{"formula": "the reaction Ir(Cp)* → Ir(cyclo[CCHCHCHCH])* + H* on Ir(111)", "xc": "r²SCAN+rVV10//rev-vdW-DF2", "remark": "the same calculation in rev-vdW-DF2 missed its lab check", "energy barrier for the surface reaction from the adsorbed initial state [eV]": 1.45}